DFT results

PBEsol on r2SCAN+rVV10 geometries run on B-for-Ga substitution at the (11-20) 180° domain wall of wurtzite-structure GaN, armchair polarity-inversion boundary, defect charge 0, one per 114 Å² of interface, migration without kinks or bulging (remark: not checked against measurements) finished: energy barrier for the domain wall to step through the defect in the easier direction = 2.158 eV, migration barrier for the domain-wall step through the defect, harder direction = 2.158 eV, E_a for domain-wall motion past the defect (overall, easy direction) = 2.420 eV, highest overall energy barrier for domain-wall motion past the defect in the harder direction = 2.420 eV, ΔE‡ for motion of the undefected domain wall, same area of wall = 2.176 eV
HSE06 on r2SCAN geometries run on amorphous In-Ga-Zn-O (In:Ga:Zn = 1:1:4), O atom (bonded to 1 Ga and 3 Zn; 3.91 Å from the defect) at interstitial H (charge +1; as a hydroxyl; nearest metals Zn at 2.3 Å, Ga at 2.4 Å, Zn at 2.5 Å, Ga at 2.6 Å and Zn at 3.1 Å) (remark: such values missed their lab check; a learned potential made the glass; includes a lasting rearrangement of the glass) finished: ¹⁷O NMR quadrupolar coupling parameter C_Q = 2.90 MHz
r2SCAN with half a core hole run on amorphous In-Ga-Zn-O (In:Ga:Zn = 10:1:1), O atom (neighbours In at 2.12 Å (which has 6 O), In at 2.15 Å (5 O), In at 2.20 Å (6 O), In at 2.27 Å (5 O)), defect-free quenched configuration #7, spectral broadening 1 eV, measured ZnO peak used as the energy calibration standard (remark: not checked against measurements; a learned potential made the glass) finished: σ_peak (O K-edge absorption, 1st of 2 peaks) = 1.21 Mb, cross section at the 2nd of 2 maxima in the O K-edge NEXAFS = 0.93 Mb
PBEsol ΔSCF on r2SCAN geometries run on β-gallium oxide (space group No. 12), complex of a calcium atom occupying a gallium lattice site and the gallium self-interstitial (Ca_Ga–Ga_i), charge +2, on the Ga site with 4 O at 1.84 to 1.87 Å and the Ga site with 6 O at 1.94 to 2.07 Å, atom: Ca with 7 O at 2.05 to 2.59 Å, part of the defect (remark: such values missed their lab check, which had only other elements) finished: Ca 2p core-level shift with respect to Ca_Ga in the -1 charge state = 1.47 eV
harmonic transition-state theory on r2SCAN+rVV10//rev-vdW-DF2 run on reaction MoCp2* → Mo(Cp)* + (Cp)* on Si-terminated hexagonal MoSi2(10-11) (remark: the same calculation in rev-vdW-DF2 missed its lab check on barriers) finished: log10 of the backward rate constant in site⁻¹ s⁻¹ at 300 °C and unit coverages = 1.5
harmonic transition-state theory on rev-vdW-DF2 run on reaction Al(iPr-amd)I2* → Al(iPr-amd)I* + I* on Al/Cu-terminated θ-CuAl2(101), iPr-amd: N,N'-diisopropylacetamidinate (remark: this method missed its lab check on barriers) finished: log10(k_f/s⁻¹) at 200 °C = 11.6, log10(k_f/s⁻¹) at 300 °C = 11.8, log10(k_f/s⁻¹) at 400 °C = 11.9, log10 of the backward rate constant in site⁻¹ s⁻¹ at 300 °C and unit coverages = 7.1, log10 of the reactive uptake coefficient per gas-surface collision at T = 300 °C = 0.0
HSE run on IGZO (space group No. 10), complex of a hafnium atom occupying an indium lattice site and a lithium atom occupying a zinc lattice site (Hf_In–Li_Zn), Ga and Zn ordered in rows, charge +1, spin 1/2, on the In site with 6 O at a mean 2.19 Å, about C1 symmetry, nucleus: In with 6 O at 2.16 to 2.23 Å, 4.63 Å from the atom with the most spin (remark: the isotropic part lacks core polarization) finished: A_iso(¹¹⁵In) = -12.7 MHz, ¹¹⁵In dipolar hyperfine coupling T (A∥ = A_iso + 2T) = 0.47 MHz
HSE run on HfO2 (space group Pca21), N on O's site next to Y on Hf's site, in its lowest form at each charge (remark: not checked against measurements) finished: ΔV_rel (q = +1, E_F = E_V) = 11.7 Å^3, V_rel (q = +1, E_F = CBM) = 13.1 Å^3
ωB97M-V/SMD//B3LYP-D4 run on aqueous oxidation of the Si-H bond of SiH-H on an edge of a ten-atom cage cut from silicon and capped with H, as on a (100) face (a cluster model of silicon) by H2SO5, 3 more explicit waters, c(etchant) = 1 mol/L, etchant preassembled, oxidation in one step (remark: this method missed its lab check; B3LYP-D4 and ωB97M-V disagree, so the saddle may be misplaced; probably too high, as this functional overestimates saddles with a long O-O bond) finished: overall free-energy barrier ΔG‡ (25 °C, largest climb from the reactants or any earlier minimum) = 139.8 kJ mol⁻¹, log₁₀(k_TST/s⁻¹) per bond (25 °C, [preassociated etchant] = 1 M) = -11.7
rev-vdW-DF2 run on cyclo[C(CHO)CHCHCHCH]_ad + O_ad → cyclo[C(CO)CHCHCHCH]_ad + OH_ad on the (100) surface of Ir (remark: this method missed its lab check) finished: E_a relative to separately adsorbed reactants = 0.71 eV
r²SCAN run on N on O's site near the interface of amorphous Al2O3 on amorphous InGaZnO4, 2.7 Å into the amorphous InGaZnO4 from interface 2 (remark: one site in one model; shallow levels aren't counted; the defect moves or rebonds away from this site; includes a wider rearrangement of the stack; a more oxidized form may be more stable) finished: equilibrium charge state for E_F = E_VBM of a-InGaZnO4 = 5 e
r²SCAN run on Ru substituting for Ti at the (113) twin boundary in C54 TiSi2, substituting for Ti 2.0 Å from the boundary plane, one solute atom per 0.72 nm², with a the shortest axis and c the longest (remark: not checked against measurements) finished: energy change on moving the solute from a substitutional site in bulk TiSi2 to the segregation site = 0.07 eV
HSE run on an As vacancy near the interface of Al2O3 on As-terminated GaAs(001), 9.4 Å into the GaAs from interface 1, the upper As-terminated (001) face of GaAs against Al2O3, at a site bonded to 4 Ga (remark: one site in one model; this method missed its lab check) finished: Fermi contact coupling of 69Ga at the atom carrying the most spin, charge state 0 = 1896.4 MHz
transition-state theory on rev-vdW-DF2//r2SCAN+rVV10 run on bare InP(111)A-(2×2), reaction AsH3(g) → AsH2* + H* (dissociative adsorption; AsH2 goes to the In atom and H to the P atom) at two bonded surface atoms (bare In and bare P), A = 1.80 nm² per surface cell (remark: r2SCAN+rVV10 missed its lab check on barriers) finished: log10 of the reaction rate per free site in s⁻¹ from the gas at 1 Torr and 400 °C = -1.5, log10 of the reaction rate per free site in s⁻¹ from the gas at 1 Torr and 550 °C = -0.7, log10 of the reaction rate per free site in s⁻¹ from the gas at 1 Torr and 700 °C = -0.1, log10(k/s⁻¹) from the adsorbed state at 400 °C = 6.4, log10(k/s⁻¹) from the adsorbed state at 550 °C = 7.5, log10(k/s⁻¹) from the adsorbed state at 700 °C = 8.2
r2SCAN+rVV10 run on fluorinated bixbyite In2O3(111), with 3.4 F per nm², ligand transfer F* + AlCl(CH3)2 → Cl* + AlF(CH3)2, which hands Cl to a top In atom (originally bonded to 3 O and 3 F), 1.78 nm² cell (remark: not checked against measurements; the reagent may bind far more strongly at the surface's O) finished: adsorption energy of the reactant in the initial state, negative when bound = -2.39 eV
optB88-vdW on rev-vdW-DF2 geometries run on bare (110)-oriented RuAl surface, ordered monolayer of the phosphonic acid C6H6F9O3P (R-PO(OH)2 → RPO3H* + ½ H2, R = 1H,1H,2H,2H-perfluorohexyl), packing density 2.66 molecules/nm², 1 per supercell (remark: not checked against measurements; r2SCAN+rVV10's magnetism here may be an artefact) finished: energy of reaction per attached molecule starting from the unfunctionalised substrate and the gas (negative if downhill) = -2.63 eV